Computed values

P42/nmc tetragonal HfO2 containing 6.25% scandium and 6.25% vanadium on the metal sites (unstressed, disorder represented by a single Hf28Sc2V2O64 quasirandom cell) was studied in DFT-r2SCAN (remark: the same calculation in r2SCAN+rVV10 missed its lab check; the tetragonal cell is distorted, and is tetragonal only on average), where its energy difference from the polar Pca2_1 phase, E − E(Pca2_1) equals 7.2 meV per formula unit.
An O atom (bonded to 2 In and 1 Ga at 1.93 to 2.12 Å) in amorphous indium-gallium oxide (1:1 In:Ga) (melt-quench model no. 5, without defects) was studied in HSE06 on r²SCAN geometries (remark: such values missed their lab check; a learned potential made the glass), where its ¹⁷O quadrupolar coupling constant C_Q equals 2.57 MHz.
Within harmonic transition-state theory on rev-vdW-DF2, the elementary step Si(CH3)(CHCH2)* → SiCHCH2* + CH3* over Al/Cu-terminated η2-CuAl(001) with lattice axes ordered b < c < a (remark: this method missed its lab check on barriers) is found to have a log10 k_fwd (s⁻¹) at 200 °C of 2.5, a log10 k_fwd (s⁻¹) at 300 °C of 4.3, a log10 k_fwd (s⁻¹) at 400 °C of 5.6 and a lg(k_rev/s⁻¹) at 300 °C, site-normalised, unit coverages of 5.7.
Within RPBE//r²SCAN+rVV10, the reaction O-BBr2* + H2O → O-BBr(OH)* + HBr (co-reactant's ligand exchange; following O-H* + BBr3 → O-BBr2* + HBr; the grafted B is bonded to one O of the surface) on α-cristobalite SiO2(101) with 4.9 single silanols per nm² (1.63 nm² cell) (remark: r2SCAN+rVV10 missed its lab check on barriers) is found to have a barrier height ΔE‡ referenced to the adsorbed reactant state of 0.35 eV, a ΔETS (vs. separated reactants) of -0.14 eV, an E(TS) − E(adsorbed products) of 0.59 eV and an overall kinetic barrier (largest E_later − E_earlier over all pairs of states, counting desorption) of 0.35 eV.
Within r²SCAN+rVV10, a shorted capacitor of tetragonal (P42/nmc) HfO2 (100) between O-ended RuO2(100) electrodes (8 cation planes thick, clamped to the polar phase's lattice, pseudocubic indices, fourfold axis in the plane along the polar phase's long axis, rutile RuO2 strained to fit the film, abrupt single-domain model, at the narrower of its two interfaces) (remark: not checked against measurements; the film's middle turned polar; an electrode reconstructed; the film reconstructed here) is found to have an area-normalised count of contacts from film oxygen to electrode ruthenium of 8.9 per nm², a d_min(O_film–Ru_electrode) of 1.89 Å, an average contact length d_avg from oxygen in the film to ruthenium in the electrode of 2.02 Å, an area-normalised count of contacts from film hafnium to electrode oxygen of 10.2 per nm², a d_min(Hf_film–O_electrode) of 2.03 Å and an average contact length d_avg from hafnium in the film to oxygen in the electrode of 2.20 Å.
the gas-phase protolysis SiH2(N(CH3)2)(NH2) + NH3 → SiH(N(CH3)2)(NH2)2 + H2 was studied in CCSD(T)//ωB97X-D3(BJ), where its enthalpy change of the reaction at 298 K equals -61.1 kJ mol⁻¹.
Within ωB97M-V/SMD//B3LYP-D4, H3O⁺-mediated W–O bond hydrolysis in WO2(OH)–OWO2OH (WO3 cluster model) in aqueous solution (hydrolytic pathway, 1 M etchant, 6 added explicit waters) (remark: this method missed its lab check; includes the metal's uptake of water; the metal may hold too few waters; forms with a further bridge, which can be much lower, were left out) is found to have a reactant-complex free energy at 25 °C, referenced to the free reactants of -53.0 kJ mol⁻¹, a ΔGTS relative to the free reactants for W–O bond scission at 25 °C of -3.9 kJ mol⁻¹ and a relative free energy of the product complex (PC) at 25 °C, with the sum of the isolated reactants set to zero of -23.8 kJ mol⁻¹.
Within RPBE ΔSCF on r²SCAN+rVV10 geometries, a C atom (bonded to H, 2 C and Ni; one of 6 alike) of intact adsorbed NiCp2 on adsorbate-free (111) surface of CoSi2 with Si/Co/Si as its top three atomic layers (coverage 0.91 × 10¹⁴ cm⁻²) (remark: not checked against measurements; partly dissociated, with a bond stretched by over 18%) is found to have a XPS chemical shift of C 1s vs. C bonded to 4 H in CH4(g) (adsorbate-free surface work function added) of -1.50 eV.
Within r²SCAN molecular dynamics, a recoiling S atom in WS2 (2H polytype, bonded to 3 W, 150-atom cell at 0 K, at r2SCAN+rVV10's lattice, kicked about 3° off [10-10], 65° from pointing at a bonded neighbour, on a line that passes 1.4 Å from the W atom 3.7 Å ahead) is found to have a maximum kinetic energy of any atom other than the PKA at a recoil energy of 22.6 eV of 3.1 eV.
one C atom on free-standing single-layer 1H-WSe2 with an opposite-face Se divacancy of minimal separation was studied in HSE06-D3(BJ) on r²SCAN+rVV10 geometries (remark: r2SCAN+rVV10 missed the one such barrier measured; bonds of the sheet break open; partly strain, at r2SCAN+rVV10's lattice constant), where its transition-state energy for permeation relative to the free atom equals -8.25 eV.
the CH2CH/Rh(100) adsorption system was studied in rev-vdW-DF2 (remark: this method missed its lab check), where its E_form using CH4 gas and H2 gas as references equals 1.24 eV.
substitutional Ga solute at the (221)[1-10] Σ9 symmetric tilt grain boundary of fcc Ag (GB coverage of one Ga atom per 0.51 nm², uniaxial strain along the GB normal at 0 K with no lateral strain, 80-site bicrystal supercell, shortest dimension 5.8 Å, 14 Å between GBs, zero strain at the solute-free bicrystal length, positive in tension) was studied in RPBE, where its normal stress at 0% strain equals 0.5 GPa, its normal stress at 3% strain equals 2.5 GPa, its normal stress at 6% strain equals 4.1 GPa, its normal stress at 9% strain equals 5.3 GPa, its normal stress at 9.75% strain equals 5.2 GPa and its normal stress at 10.5% strain equals 5.2 GPa.
Within RPBE//r²SCAN+rVV10, the reaction Cl(g) → Cl(surface) on W(110) precovered with 0.5 ML O in threefold hollow sites (2×1), with 10.6 Cl/nm² then adsorbed (1.13 nm^2 surface supercell) (remark: r2SCAN+rVV10 missed its lab check; a rebuilt layer, which a real surface needn't reach) is found to have a mean ΔE_rxn from zero up to this coverage of -2.38 eV.
a single O atom inserted into amorphous W39Si23N38 (single cell, highest saddle of the easiest percolating path, neighbours Si 1.70, Si 1.81, N 2.34 Å, no ZPE) was studied in RPBE on rescaled r²SCAN geometries (remark: not checked against measurements; for H in metallic glasses such barriers are mostly above the measured ones; a learned potential made the glass), where its activation energy Qp for permeation from gaseous triplet O2 on a per-atom basis equals -0.13 eV.
Within PBE0-D3(BJ)/SMD//B3LYP-D4, the oxidation of the Ge-Ge bond in the GeH(GeH3)(OH)-GeH3 cluster (a model for germanium) by CH3C(O)OOH in the presence of HF in aqueous medium (3 extra waters included explicitly, relative to the preassociated etchant at 1 M, multistep oxidation path) (remark: this method missed its lab check; the vibrations don't confirm a saddle) is found to have a first transition-state free energy with respect to infinitely separated reactants (germanium–oxygen bond formation and hydrogen transfer, 25 °C) of 42.7 kJ mol⁻¹.
An O atom (neighbours Zn at 2.04 Å (which has 4 O), In at 2.07 Å (5 O), In at 2.16 Å (6 O), In at 2.52 Å (6 O); 2.38 Å from the defect) at an O vacancy (charge +2; the missing O was bonded to 4 In; nearest metals In at 2.4 Å, In at 2.4 Å, In at 2.5 Å, In at 2.6 Å and Zn at 3.7 Å) in amorphous indium-zinc oxide (5:1 In:Zn) was studied in HSE06 on r²SCAN geometries (remark: such values missed their lab check; a learned potential made the glass; the sign means little, as η is near 1), where its ¹⁷O quadrupolar coupling constant C_Q equals -2.98 MHz and its quadrupolar asymmetry parameter ηQ equals 0.87.
Within BEEF-vdW on rev-vdW-DF2 geometries, an ordered monolayer of the amine C18H39N (R-NH2 → RNH2*, R = octadecyl) on Ta(110) (clean surface) (remark: not checked against measurements; a small difference, which magnifies errors) is found to have a ΔE_rxn per additional molecule for a coverage change from 3.72 to 4.35 nm⁻² (exothermic if negative) of -2.7 eV and a ΔE_rxn per additional molecule for a coverage change from 4.35 to 5.21 nm⁻² (exothermic if negative) of -0.9 eV.
the IrF4/Ir(100) adsorption system was studied in detailed balance with unit sticking on r²SCAN+rVV10//rev-vdW-DF2 (remark: the same calculation in rev-vdW-DF2 missed its lab check on binding energies), where its log10 of the rate constant for desorption in s⁻¹ at 200 °C equals -17.9, its log10 of the rate constant for desorption in s⁻¹ at 300 °C equals -11.8 and its log10 of the rate constant for desorption in s⁻¹ at 400 °C equals -7.5.
Within r²SCAN+rVV10//rev-vdW-DF2, Ti(N(CH3)2)2Cl2 adsorbed on Si-terminated C54-TiSi2(111) precovered with 8.8 Si per nm² (cell cross-section 1.82 nm^2) (remark: the same calculation in rev-vdW-DF2 missed its lab check on clean surfaces; the search may have missed a lower arrangement of the layer) is found to have an adsorption energy E_ads (negative = bound) of -0.86 eV.
Within r²SCAN ΔSCF on HSE06 geometries, a Si atom (bonded to 1 O at 1.64 Å, 1 S at 2.03 Å and 2 Ge at 2.43 to 2.44 Å; bonded to the added S; at the Si0.75Ge0.25/SiO2 interface at the channel's lower face) at a Si dangling bond (backed by two Ge and one O) with added S (charge -1; 0.9 Å into the amorphous SiO2 from the Si0.75Ge0.25/SiO2 interface at the channel's lower face) in a stack of HfO2/SiO2 on (001) Si0.75Ge0.25 coherently strained to silicon (remark: atoms' shifts narrowly missed their lab check; one small model of the interface; the alloy is an ordered stand-in; the frozen core made Si's shifts 12% too large in test molecules) is found to have a Si 2p CLS vs. the same atom with the defect absent of -0.34 eV.
A surface Ti atom (bonded to 5 N, and to N of the adsorbate; level with the adsorbate-free surface's top heavy atom; one of 2 alike) beside the adsorbed product of the step SiH(NMe2)3 → SiH(NMe2)2* + NMe2* on bare TiN(100) surface (coverage 0.86 × 10¹⁴ cm⁻²) was studied in PBEsol ΔSCF on r²SCAN+rVV10 geometries (remark: its lab check passed, but had no case like this; the program warned about the relaxation's electronic state; the product may have lower forms), where its Ti 2p3/2 binding energy shift relative to the substrate peak equals 0.20 eV.
The Ti_Ru-O_i pair in hexagonal Ru (space group No. 194) (separated by 3.13 Å, 2 host atoms adjacent to both, 4 Ru around O, 96-site supercell) was studied in PBEsol on rescaled r²SCAN geometries (remark: not checked against measurements; may not be converged with the k-mesh), where its binding energy Eb (positive values indicate an attractive interaction) equals 0.044 eV.
Within DFT-r2SCAN, orthorhombic Si2N2O (space group No. 36) (sinoite-type, c < b < a setting, (100)[001] shear, all other stress components relaxed) is found to have a shear-induced dilatation at 21% shear strain of -1.2 %, a shear-induced dilatation at 24.5% shear strain of -1.5 %, a shear-induced dilatation at 28% shear strain of -1.8 %, a shear-induced dilatation at 31.5% shear strain of -2.2 %, a shear-induced dilatation at 32.4% shear strain of -2.4 % and a shear-induced dilatation at 33.2% shear strain of -2.6 %.
The reaction P=O + H2 → P(H)-OH of one molecule with one P=O bond in Si28B6P4O75 model of BPSG with three B and two P for every 14 Si (at one 1.45 Å bond picked as typical, with the attacked P bonded to O at 1.45, O at 1.56, O at 1.56 and O at 1.58 Å, and the double bond's O to 1 P, with the molecule beside it, before it reacts) was studied in r²SCAN+rVV10 (remark: the glass is a bond-switching model), where its QTAIM charge of the attacked P center equals 3.78 e, its QTAIM charge of the double-bond oxygen atom equals -1.46 e, its partial charge (Bader) on the attacking H of the molecule equals -0.02 e and its Bader charge on the transferred H atom equals 0.01 e.
Within DD-PBE0 on HSE06 geometries, a defect pair of Be at the B position and a N vacancy defect in c-BN (charge -1, spin 1/2, about Cs symmetry, nucleus: B with 3 N at 1.54 to 1.57 Å, with the most spin) is found to have a ¹¹B Fermi contact term A_iso of 290 MHz, a dipolar hyperfine coupling T of ¹¹B (A∥ = a_iso + 2T) of 36.4 MHz, a ¹¹B quadrupolar coupling constant CQ of -0.91 MHz and a local spin population from Voronoi analysis of 0.512 electrons.
Within rev-vdW-DF2, an ordered monolayer of the carboxylic acid C11H5F17O2 (R-COOH → RCOO* + H*, R = 1H,1H,2H,2H-perfluorodecyl, H* on a surface anion) on clean hexagonal La2O3(0001) (2.49 molecules/nm², 1 per cell) (remark: this kind of calculation missed its lab check; includes a rearrangement of the surface) is found to have a coating thickness t (highest atom of the surface before coating to highest atom of the monolayer, H ignored) of 10.9 Å.
Within DFT-HSE06, a defect pair of Al at the Ga position and Ca at the Ga position in wurtzite GaN (space group No. 186) (charge 0, spin 1/2, about C1 symmetry, nucleus: N with 3 Ga at 1.96 to 1.98 Å and 1 Ca at 2.26 Å, with the most spin) is found to have a principal component of A(¹⁴N) with the smallest absolute value of -7.98 MHz, an intermediate-magnitude principal value of the ¹⁴N hyperfine tensor of -8.03 MHz, a largest-magnitude principal value of the ¹⁴N hyperfine tensor of 100 MHz and a core-polarization contribution to the ¹⁴N isotropic hyperfine coupling constant of -36.6 MHz.
Within DFT-r2SCAN, an O atom (bonded to 3 In and 1 Zn; 3.04 Å from the defect) at interstitial H (charge -1; as H on metal; nearest metals Zn at 1.8 Å, In at 1.8 Å, Zn at 3.2 Å, Ga at 3.4 Å and Ga at 3.7 Å) in non-crystalline In–Ga–Zn oxide with [In]:[Ga]:[Zn] = 4:1:1 (remark: not checked against measurements; a learned potential made the glass; usually not the lowest form at this charge; includes a lasting rearrangement of the glass; without the cell's charged background, about 0.2 eV higher per unit of positive charge; with the core hole its sign may differ) is found to have an initial-state O 1s core-level shift (CLS) from the mean O binding energy in the defect-free film of -0.17 eV and an O 1s binding energy shift in the initial-state approximation, relative to the same atom without the defect of -0.06 eV.
adsorbed SiH3 on the Si-terminated (110) surface of Mo3Si at a preadsorbed Si coverage of 8.9 atoms nm⁻² (cell cross-section 1.35 nm^2) was studied in rev-vdW-DF2, where its d_min(Si_ads-Si_surf) equals 2.34 Å and its length of the Si–H bond in the adsorbed state equals 1.49 Å.
the reaction Al(N(CH3)2)2* → Al(N(CH3)2)* + N(CH3)2* on Al-terminated θ-CuAl2(001) precovered with 13.7 O per nm² (cell cross-section 1.46 nm^2) was studied in r²SCAN+rVV10//rev-vdW-DF2 (remark: the same calculation in rev-vdW-DF2 missed its lab check on clean surfaces' barriers; the surface itself rearranges; the layer rearranges into a lower form than its reference; the layer has a lower arrangement that the search missed; the saddle has no imaginary mode on a rigid slab; counts from the reactant's rearranged layer; may include a further rebuilding of the surface), where its activation energy from the adsorbed reactant equals 0.12 eV.
a slab of Pca2_1 Hf0.5Zr0.5O2(111) in contact on both sides with the (111) surface of short-circuited platinum electrodes (6 cation planes thick, ordered alloy, fcc Pt strained to fit the film, abrupt single-domain model, polarization counted from cubic fluorite, with Ta in place of all the outermost cations and 1/2 O added for each outermost cation at its top interface) was studied in LDA on r²SCAN+rVV10 geometries (remark: not checked against measurements; an electrode reconstructed), where its change in mean electron barrier of both interfaces on polarization reversal (Pup − P_down) equals 0.05 eV and its energy difference between the two polarisation directions (upward minus downward) equals -0.01 J/m^2.
Within DFT-r2SCAN, an O atom (bonded to 2 In and 1 Ga at 1.79 to 2.43 Å) in amorphous indium-gallium oxide (2:1 In:Ga) (melt-quench model no. 3, without defects) (remark: such values missed their lab check; a learned potential made the glass) is found to have a ¹⁷O quadrupolar coupling constant C_Q of 5.49 MHz and a quadrupolar asymmetry parameter ηQ of 0.41.